First-principles data

We ran vdW-DF-cx on the (001) face of Ruddlesden-Popper Ba2ZrO4 (I4/mmm) (6.7 Å thick film) (remark: doubtful: it includes the strain energy of another functional's geometry) and found that its surface energy is 0.80 J/m2.

We ran rigid-ion Morse (force field) on the (0001) face of quartz-type germanium dioxide (5.7 Å thick film) and found that its surface energy is 2.29 J/m2.

When the (100) face of LaNi2Ge2 (lanthanum nickel germanide) (I4/mmm) (8.3 Å thick film) is calculated with DFT (PBEsol), the surface energy is 1.42 J/m2.

We ran DFT (r2SCAN) on the (110) face of GaAlP2 (gallium aluminum phosphide) (Pmc21) (10.0 Å thick film) and found that its surface energy is 0.85 J/m2.

When the (11-20) face of Cs3HBr2 (P-6m2) (7.3 Å thick film) is calculated with PBE+D3 (remark: doubtful: it includes the strain energy of another functional's geometry), the surface energy is 0.27 J/m2.

We ran DFT (PBEsol) on the (001) face of rutile tin dioxide (P42/mnm) (4.8 Å thick film) and found that its surface energy is 2.15 J/m2.

We ran CHGNet 0.3.0 (machine-learned potential) on the (110) surface of BeZnO2 (I-42d) (4.5 Å film) and found that its surface energy is 0.83 J/m2.

We ran SevenNet-0 (machine-learned potential) on the (100) face of FeB-type hafnium monosilicide (Pnma) (10.2 Å thick film) and found that its surface energy is 2.30 J/m2.

When the (010) face of GeSiO4 (P21/c) (6.6 Å thick film) is calculated with revPBE+D3 (remark: doubtful: it includes the strain energy of another functional's geometry), the surface energy is 1.31 J/m2.

When the (010) face of MgZn3O4 (magnesium zinc oxide) (Amm2) (3.8 Å thick film) is calculated with MACE-MPA-0 (machine-learned potential) (remark: doubtful: the cell's symmetry or starting geometry may have kept it from a lower structure), the surface energy is 2.34 J/m2.

When the (11-20) face of In2PSb (P3m1) (4.4 Å thick film) is calculated with DFT (r2SCAN) (remark: doubtful: it includes the strain energy of another functional's geometry), the surface energy is 0.36 J/m2.

We ran DFT (PBE) on the (110) face of B2 cobalt aluminide (Pm-3m) (10.1 Å thick film) and found that its surface energy is 2.14 J/m2.